Computed values

compound, space group, case, functional, mean atomic volume [Å3/atom]
GeSi5, P3m1, +1% uniaxial strain along [0001], Tersoff (force field), 20.6